At the HSE06 level, a nearest-neighbor N_O–Al_Si pair in alpha-quartz silicon dioxide (charge 0, spin 1, about C1 symmetry, nucleus: O with 1 Si at 1.59 Å and 1 Al at 1.70 Å, 2.71 Å from the atom with the most spin) shows a net p spin on the atom (in its PAW sphere) of 0.044 electrons.

At the HSE06 level, the Ni_Hf defect in monoclinic hafnium dioxide [P2_1/c, monoclinic] (charge +2, spin 1, about C1 symmetry, nucleus: O with 1 Ni at 1.94 Å and 2 Hf at 2.33 to 2.48 Å, with the most spin) (remark: a lower, rearranged state exists) shows a net p spin on the atom (in its PAW sphere) of 0.757 electrons.